First-principles data

1. Zr2RhNiCu2Al2 [P-4m2]: SG4 density of states within about 0.2 eV of the Fermi level 0.620 states/eV per atom